Simulation summary

tausonite (strontium titanium trioxide) was studied in DFT-LDA (remark: doubtful), where its direction-averaged hole mass m_h (harmonic mean) equals 1.154 m_e.